DFT results

Crystal & Space group & Case & Functional & Result \\
\hline
ordered Ta0.5Nb0.5W & C2/m & C2/m chemical order, 44% hetero-pairs & GGA-PBEsol & ρ 16.16 g/cm^3; mean nearest-neighbour (NN) spacing 2.758 angstrom; lattice parameter a 5.579 angstrom; unit-cell edge length b 9.053 angstrom; unit cell dimension c 5.533 angstrom; angle between the a and c axes of the conventional cell 109.4 deg \\
Ti2PtAu & P4/mmm & - & GGA-PBEsol & ρ 12.93 g/cm^3; mean nearest-neighbour (NN) spacing 2.769 angstrom; lattice parameter a 2.831 angstrom; unit cell dimension c 7.816 angstrom; average Au-site bond length (14 nearest neighbors) 2.993 angstrom \\
Sr2ZrNbO6 & P4/mmm & - & GGA-PBEsol & ρ 5.580 g/cm^3; mean nearest-neighbour (NN) spacing 2.192 angstrom; lattice parameter a 4.075 angstrom; unit cell dimension c 8.160 angstrom; average Nb-site bond length (5 nearest neighbors) 2.021 angstrom \\
ordered NbS0.5Se1.5 & P3m1 & - & PBE+D3(BJ) & ρ 6.118 g/cm^3; mean nearest-neighbour (NN) spacing 2.549 angstrom; lattice parameter a 3.390 angstrom; unit cell dimension c 12.40 angstrom; average Nb-site bond length (6 nearest neighbors) 2.561 angstrom \\